{"formula": "tetragonal Ba₂CuTeO₆", "sg": "I4/mmm", "case": "neutral O-site vacancy (V_{O}) (5-fold site), 30-atom simulation cell", "xc": "PBEsol", "DOS within ~0.4 eV of EF [states/eV per atom]": 0.179, "spin polarisation in the vicinity of the Fermi level [%]": -28.47, "net spin magnetic moment per cell [μB]": 1.438, "maximum spin magnetic moment on a single atom [μB]": 0.423}
{"formula": "hexagonal BaZnGa", "sg": "P6₃/mmc", "xc": "HSE12s", "DOS within ~0.4 eV of EF [states/eV per atom]": 0.719}
{"formula": "rhombohedral VZn₃Ga₃", "sg": "R3̄m", "case": "Ni dopant on a Zn site (Ni_{Zn}), 1 out of 12", "xc": "r2SCAN", "DOS within ~0.4 eV of EF [states/eV per atom]": 0.258}
{"formula": "triclinic Mg₃In₂Sn₃", "sg": "P1̄", "xc": "HSE06", "remark": "doubtful: this method may have relaxed the cell to another structure than the given one", "DOS within ~0.4 eV of EF [states/eV per atom]": 0.360}
{"formula": "hexagonal MgTa₃B₈", "sg": "P6/mmm", "case": "neutral B-site vacancy (V_{B}) (site 2 of 2), 48-atom simulation cell", "xc": "r2SCAN+SOC", "DOS within ~0.4 eV of EF [states/eV per atom]": 0.226}
{"formula": "NiAl7", "sg": "Fm-3m", "xc": "PBEsol", "remark": "doubtful", "DOS within ~0.4 eV of EF [states/eV per atom]": 0.465}
{"formula": "Ti3Te5", "sg": "P-1", "case": "neutral Ti vacancy (site 3 of 4), 32-atom cell", "xc": "r2SCAN", "DOS within ~0.4 eV of EF [states/eV per atom]": 0.626}
{"formula": "monoclinic Rh₃Cu", "sg": "C2/m", "case": "neutral Cu-site vacancy (V_{Cu}), 32-atom simulation cell", "xc": "HSE12s", "DOS within ~0.4 eV of EF [states/eV per atom]": 0.828}
{"formula": "Au3Ag4In5", "sg": "Cm", "xc": "HSE06", "DOS within ~0.4 eV of EF [states/eV per atom]": 0.242}
{"formula": "monoclinic CaFe₄Al₈", "sg": "C2/m", "case": "neutral interstitial B atom (Bᵢ), 26-atom simulation cell", "xc": "LDA", "DOS within ~0.4 eV of EF [states/eV per atom]": 0.551, "spin polarisation in the vicinity of the Fermi level [%]": -32.25, "net spin magnetic moment per cell [μB]": 10.84, "maximum spin magnetic moment on a single atom [μB]": 1.535}
{"formula": "monoclinic TaMo₂RuGe₈", "sg": "Pm", "case": "neutral Ge-site vacancy (V_{Ge}) (site 6 of 8), 24-atom simulation cell", "xc": "r2SCAN", "DOS within ~0.4 eV of EF [states/eV per atom]": 0.385}
{"formula": "rhombohedral ScV₂AlO₆", "sg": "R3", "case": "neutral vanadium-site vacancy (v_{V}) (site 2 of 2), 40-atom simulation cell", "xc": "PBEsol", "DOS within ~0.4 eV of EF [states/eV per atom]": 0.427, "spin polarisation in the vicinity of the Fermi level [%]": 98.15, "net spin magnetic moment per cell [μB]": 11, "maximum spin magnetic moment on a single atom [μB]": 1.415}
{"formula": "Ba3CaRh2O9", "sg": "P-3m1", "case": "C substituting for O (next to 1 Rh), 1 in 18", "xc": "PBEsol", "DOS within ~0.4 eV of EF [states/eV per atom]": 0.420, "spin polarisation in the vicinity of the Fermi level [%]": -35.97, "net spin magnetic moment per cell [μB]": 5.985, "maximum spin magnetic moment on a single atom [μB]": 0.975}
{"formula": "tetragonal PdTl₂", "sg": "I4/mcm", "case": "Cd dopant on a Pd site (Cd_{Pd}), 1 out of 8", "xc": "PBEsol", "DOS within ~0.4 eV of EF [states/eV per atom]": 0.431}
{"formula": "tetragonal Ti₂Co₃Ni₄Al₅", "sg": "P4mm", "xc": "vdW-DF", "DOS within ~0.4 eV of EF [states/eV per atom]": 0.697}
{"formula": "RuCo7Ni4", "sg": "P3m1", "xc": "OFR2", "DOS within ~0.4 eV of EF [states/eV per atom]": 1.021, "spin polarisation in the vicinity of the Fermi level [%]": -50.90, "maximum spin magnetic moment on a single atom [μB]": 1.777}
{"formula": "orthorhombic SrLa₃Ti₄O₁₂", "sg": "Pmm2", "case": "neutral Sr antisite on the La site (Sr_{La}) (site 3 of 3), 40-atom simulation cell", "xc": "HSE06", "DOS within ~0.4 eV of EF [states/eV per atom]": 0.276}
{"formula": "cubic MgScNi₄", "sg": "F4̄3m", "case": "neutral Mg-site vacancy (V_{Mg}), 24-atom simulation cell", "xc": "PBEsol", "DOS within ~0.4 eV of EF [states/eV per atom]": 0.859}
{"formula": "1T-PtSe₂", "case": "Ru dopant on a Pt site (Ru_{Pt}), 1 out of 9", "xc": "rVV10", "DOS within ~0.4 eV of EF [states/eV per atom]": 0.351}
{"formula": "Ta₂GaC MAX phase", "case": "Zn dopant on a Ta site (Zn_{Ta}), 1 out of 16", "xc": "WC", "DOS within ~0.4 eV of EF [states/eV per atom]": 0.326}
{"formula": "tetragonal Hf₄InSn", "sg": "P4/mcc", "xc": "r2SCAN", "DOS within ~0.4 eV of EF [states/eV per atom]": 0.699}
{"formula": "rhombohedral Y₂PTe", "sg": "R3m", "case": "S dopant on a P site (S_{P}), with 25% sulfur", "xc": "PBEsol", "DOS within ~0.4 eV of EF [states/eV per atom]": 0.413}
{"formula": "cubic Ni₇Sn", "sg": "Fm3̄m", "case": "Pt dopant on a Ni site (Pt_{Ni}) (next to 12 Ni), 1 out of 28", "xc": "r2SCAN", "DOS within ~0.4 eV of EF [states/eV per atom]": 0.947, "spin polarisation in the vicinity of the Fermi level [%]": -58.26, "maximum spin magnetic moment on a single atom [μB]": 0.834}
{"formula": "cubic Hf₆PtSn", "sg": "Pm3̄", "case": "Au dopant on a Pt site (Au_{Pt}), 1 out of 4", "xc": "HSEsol", "DOS within ~0.4 eV of EF [states/eV per atom]": 0.646}